Simulation summary

[r2SCAN meta-GGA] Hf3Pd4Si4 (space group Immm): volume per atom = 15.9 A^3/atom
[r2SCAN meta-GGA] orthorhombic ZnSeO4 (zinc selenate) (space group Pmn2_1): volume per atom = 11.7 A^3/atom
[r2SCAN+U] triclinic MgNa4Ni4O10 (space group P1): volume per atom = 10.2 A^3/atom
[r2SCAN+U] cubic F12KLi3Ni4 (space group Im-3): volume per atom = 10.7 A^3/atom
[r2SCAN meta-GGA] orthorhombic Ce3N2O (space group Immm): volume per atom = 16.2 A^3/atom
[r2SCAN meta-GGA] orthorhombic BaRhZn4 (space group Pmma): volume per atom = 20.5 A^3/atom
[r2SCAN+rVV10] Ag3Cl8 (space group C2/m): volume per atom = 24.6 A^3/atom
[r2SCAN meta-GGA] CsKPbO3 (space group C2/c): volume per atom = 20.7 A^3/atom
[r2SCAN meta-GGA] monoclinic BeH6Li4 (space group Cc): volume per atom = 9.0 A^3/atom
[r2SCAN+rVV10] monoclinic C11H11ClFeSi (space group Cc): volume per atom = 10.2 A^3/atom
[r2SCAN+rVV10] monoclinic KPS5V (space group C2/m): volume per atom = 23.6 A^3/atom
[r2SCAN+rVV10] Cs4Na2BiSb (space group P-6m2): volume per atom = 45.4 A^3/atom
[r2SCAN meta-GGA] orthorhombic Ni5Si2Y (space group Immm): volume per atom = 13.1 A^3/atom
[r2SCAN meta-GGA] TiCuZn (space group P-62m): volume per atom = 14.0 A^3/atom
[r2SCAN meta-GGA] monoclinic AuHfZn11 (space group C2/m): volume per atom = 14.9 A^3/atom
[r2SCAN+rVV10] KAg2YCl6 (space group R3): volume per atom = 26.6 A^3/atom